Calculated properties

Crystal  Case  Method  Remark  C_Q (e²qQ/h) of ¹⁷O [MHz]  Electric-field-gradient (EFG) asymmetry η
InGaZnO4 in the amorphous state  O atom (bonded to 1 In and 2 Ga at 1.85 to 2.20 Å), quenched sample no. 1, free of defects  DFT-r2SCAN  such values missed their lab check; a learned potential made the glass  4.55  0.56